* Al(111) + 14.5 F/nm² (adsorbed on the bare surface), in-plane supercell area: 0.83 nm2: r2SCAN+rVV10 (remark: a rebuilt layer, which a real surface needn't reach) mean Bader charge before the modification (lifted surface Al bonded to 5 F of the added atoms) 0.01 e, mean Bader charge after the modification (lifted surface Al bonded to 5 F of the added atoms) 2.63 e, mean length of the intact back bonds to Al before the modification (lifted surface Al bonded to 5 F of the added atoms) 2.820 Å, mean length of the intact back bonds to Al after the modification (lifted surface Al bonded to 5 F of the added atoms) 2.805 Å
* (0001)-oriented α-quartz SiO2 with 2 F in place of each of 3.5 O atoms per nm² of its originally bare, siloxane-bridged surface, in-plane supercell area: 1.44 nm2: r2SCAN+rVV10 (remark: a rebuilt layer, which a real surface needn't reach) mean Bader charge before the modification (surface Si bonded to 1 F of the added atoms) 3.35 e, mean Bader charge after the modification (surface Si bonded to 1 F of the added atoms) 3.37 e, mean length of the intact back bonds to O before the modification (surface Si bonded to 1 F of the added atoms) 1.608 Å, mean length of the intact back bonds to O after the modification (surface Si bonded to 1 F of the added atoms) 1.615 Å